DFT results

Calculations on F₅MgRh in C2/c, no. 15 with r2SCAN yield a heat of formation of -2.56 eV/atom.